Hf2ZrC3 (Immm) by r2SCAN → incompressibility 241 GPa
Be3Ge2SiAs6 (Fdd2) by r2SCAN → incompressibility 79 GPa
Y2ZnF8 (P21/c) by r2SCAN → incompressibility 82 GPa
Nb3IrB4 (Pmmm) by r2SCAN → incompressibility 290 GPa